surface-hydroxylated anatase TiO2(001) (4.7 OH_t/nm²), reacted HF (split into F (on Ti) and H (on O)), coverage 0.78 per nm² by r²SCAN on r²SCAN+rVV10 geometries (remark: the real surface's full reconstruction is left out; other products may be lower) => adsorbate-induced vacuum level shift relative to the adsorbate-free surface -0.48 eV
gas-phase dissociation NbF4(NHtBu) → NbF4 + NHtBu by r²SCAN-D4//ωB97X-D3(BJ) (remark: not checked against measurements) => BDE(0 K) 3.32 eV